- orthorhombic ZnNiO(AsO₄) (Pnma): r2SCAN+U VB effective density of states at room temperature 2.1e+19 cm⁻³, E(VB) − E(VB−1) in the spin channel of the valence-band maximum 0.15 eV, energy separation between the spin-up and spin-down valence-band maxima 0.24 eV
- RbHgPuS3 (Cmcm): r2SCAN+rVV10 VB effective density of states at room temperature 9.2e+19 cm⁻³, E(VB) − E(VB−1) in the spin channel of the valence-band maximum 0.00 eV, energy separation between the spin-up and spin-down valence-band maxima 1.59 eV
- monoclinic Gd(IO₃)₃ (P2₁/c): r2SCAN VB effective density of states at room temperature 1.4e+20 cm⁻³, E(VB) − E(VB−1) in the spin channel of the valence-band maximum 0.00 eV, energy separation between the spin-up and spin-down valence-band maxima 0.03 eV
- Li2MnUSe4 (P2/m): r2SCAN VB effective density of states at room temperature 1.8e+20 cm⁻³, E(VB) − E(VB−1) in the spin channel of the valence-band maximum 0.28 eV, energy separation between the spin-up and spin-down valence-band maxima 1.26 eV
- Na2TlTiCl6 (P1): r2SCAN+U+rVV10 VB effective density of states at room temperature 9e+19 cm⁻³, E(VB) − E(VB−1) in the spin channel of the valence-band maximum 1.20 eV, energy separation between the spin-up and spin-down valence-band maxima 1.17 eV
- monoclinic Rb₂CeScS₄ (P2/m): r2SCAN+rVV10 VB effective density of states at room temperature 1.1e+21 cm⁻³, E(VB) − E(VB−1) in the spin channel of the valence-band maximum 1.94 eV, energy separation between the spin-up and spin-down valence-band maxima 1.98 eV
- Rb3KTc2O8 (P-3m1): r2SCAN VB effective density of states at room temperature 2.7e+20 cm⁻³, E(VB) − E(VB−1) in the spin channel of the valence-band maximum 0.01 eV
- triclinic Ca₂La₈Cr₅Ti₅O₃₀ (P1̄): r2SCAN+U VB effective density of states at room temperature 2.8e+20 cm⁻³, E(VB) − E(VB−1) in the spin channel of the valence-band maximum 0.01 eV, energy separation between the spin-up and spin-down valence-band maxima 1.98 eV
- monoclinic Sr₆Co₅O₁₅ (C2): r2SCAN+U VB effective density of states at room temperature 1.4e+21 cm⁻³, E(VB) − E(VB−1) in the spin channel of the valence-band maximum 0.00 eV, energy separation between the spin-up and spin-down valence-band maxima 0.01 eV
- rhombohedral MgTiSn(PO₄)₃ (R3c): r2SCAN+U VB effective density of states at room temperature 1e+21 cm⁻³, E(VB) − E(VB−1) in the spin channel of the valence-band maximum 0.00 eV, energy separation between the spin-up and spin-down valence-band maxima 2.68 eV
- triclinic Sr₂Cr₂O₇ (P1̄): r2SCAN+U VB effective density of states at room temperature 4.6e+20 cm⁻³, E(VB) − E(VB−1) in the spin channel of the valence-band maximum 0.00 eV, energy separation between the spin-up and spin-down valence-band maxima 2.09 eV
- Na2PuF8 (I4/mmm): r2SCAN VB effective density of states at room temperature 1.8e+21 cm⁻³, E(VB) − E(VB−1) in the spin channel of the valence-band maximum 0.00 eV, energy separation between the spin-up and spin-down valence-band maxima 0.42 eV
- Pb2Cu10O4(SeO3)4Cl7 (Cm): r2SCAN+rVV10 VB effective density of states at room temperature 1.9e+20 cm⁻³, E(VB) − E(VB−1) in the spin channel of the valence-band maximum 0.01 eV, energy separation between the spin-up and spin-down valence-band maxima 0.10 eV
- monoclinic K₂Sc₂PuS₆ (C2/m): r2SCAN+rVV10 VB effective density of states at room temperature 3.5e+19 cm⁻³, E(VB) − E(VB−1) in the spin channel of the valence-band maximum 0.42 eV, energy separation between the spin-up and spin-down valence-band maxima 0.60 eV
- cubic CaFe₃Ti₄O₁₂ (Im3̄): r2SCAN+U VB effective density of states at room temperature 2.5e+20 cm⁻³, E(VB) − E(VB−1) in the spin channel of the valence-band maximum 0.00 eV, energy separation between the spin-up and spin-down valence-band maxima 0.27 eV
- Ba2LaWO6 (P21/c): r2SCAN+U VB effective density of states at room temperature 3.6e+20 cm⁻³, E(VB) − E(VB−1) in the spin channel of the valence-band maximum 0.00 eV, energy separation between the spin-up and spin-down valence-band maxima 2.40 eV